HfTi2SnS8 in P3m1, no. 156, P at the S position (P_S) (site 6 of 8), 1 in 24 | r2SCAN+D3(BJ) (remark: doubtful) | substitution energy: 2.4 eV
Na2AgPO4 in I-42m, no. 121, (100) slab, 9.6 Å film | GGA-PBEsol | surface energy: 0.7 J/m^2
Cs2PbF2Cl2 in I4/mmm, (100) surface, 9.7 Å film | MS-B86bl | electron affinity: 1.1 eV
Ga5NP4 in Imm2, no. 44 | PET-OMAD-S (machine-learned potential) | mean atomic volume: 18 Å³ per atom
Sc3SbSe2 in C2/c, no. 15 | MACE-MPA-0 (machine-learned potential) | bulk modulus B: 67 GPa
CoAu2CuSn4 in P3m1, no. 156, (11-20) slab, 10.3 Å film | r2SCAN+rVV10 (remark: doubtful: it includes the strain energy of another functional's geometry) | surface energy: 1.2 J/m^2
LaPTe, (010) film, about 8 Å thick (on the ordered crystal's own axes) | HISS+SOC | ionisation energy: 4.6 eV
LaZnSi in P6_3/mmc, no. 194, (11-20) slab, 4.2 Å film | r2SCAN+rVV10 | work function: 3.3 eV
MgCd2SSe2 in Imm2, no. 44 | HLE17 | average electron effective mass: 0.21 m₀
Mo2VO6 in P4_2/mnm, no. 136, (001) slab, 12.5 Å film | r²SCAN (remark: doubtful: the cell's symmetry or starting geometry may have kept it from a lower structure) | total magnetic moment per atom: 0.2 μB/atom
Ge2Si in C2, neutral Ge vacancy (site 4 of 4), 24-atom cell, Si-rich | WC (remark: doubtful: it includes the strain energy of another functional's geometry) | E_form: 2.6 eV
LaCoPdSb2 in P4/nmm, no. 129, (110) slab, 6.8 Å film | HSE | DOS near EF (about ±0.2 eV): 0.466 states/eV per atom